Computed values

r2SCAN meta-GGA run on Ba1 Mg1 O2 (space group P3_121, no. 152) finished: in-plane (ab) electron effective mass = 0.49 m₀, m_e* along c = 0.45 m₀
r2SCAN meta-GGA run on F2 O4 Rb5 Tc1 (space group Amm2, no. 38) finished: electron mass parallel to the b-axis = 0.63 m₀, effective mass of electrons along the crystallographic a axis = 0.77 m₀, m_e* along c = 0.80 m₀